At the rev-vdW-DF2 level, the cyclic fragment cyclo[CCHCHCHCH] adsorbed at the Si/Ti-terminated (131) facet of C54-TiSi2, with a < b < c shows a minimum adsorbate–surface C–Si distance of 1.89 Å, a minimum adsorbate–surface C–Ti distance of 2.29 Å, a max. C-C bond length (adsorbate) of 1.45 Å and a d_C–H of the adsorbed species of 1.09 Å.